Computed values

BaSr₈ in I4/mmm was studied in r2SCAN meta-GGA, where its Ba-5d N(E_F) per eV per Ba atom equals 0.92 and its Sr-4d N(E_F) per eV per Sr atom equals 0.57.